Calculated properties

| Compound | Case | Theory | r(Zn–F) for the bond made in the reaction [Å] | Mayer bond order of the new Zn–F bond made by the reaction |
|---|---|---|---|---|
| the reactant complex of the gas-phase ligand exchange Zr(C2H5)F3 + Zn(C2H5)2 → Zr(C2H5)2F2 + Zn(C2H5)F | singlet | ωB97X-D3(BJ) | 2.80 | 0.04 |